Within r2SCAN meta-GGA, the Mössbauer signal from 197Au nuclei in AuAg₃Sc₄ (space group P4/mmm) is found to have an Au quadrupole splitting of -0.62 mm/s, an electric field gradient V_zz at Au of -5.82 ×10²¹ V/m² and an EFG asymmetry (Au) of 0.00.